At the revPBE+D3(BJ) level, Sn3GeO8 (C222) shows a mixing enthalpy with respect to I41/amd SnO₂ and I41/amd GeO₂ of 30.29 meV atom⁻¹.